Simulation summary

Ru at the fcc Rh Σ5 (210)[001] symmetric tilt GB, substituting for Rh 2.8 Å from the boundary plane, one solute atom per 0.81 nm²
functional: DFT (r2SCAN)
remark: this method missed its lab check
solute segregation energy, referenced to a substitutional site in bulk Rh (negative values favour segregation): -0.01 eV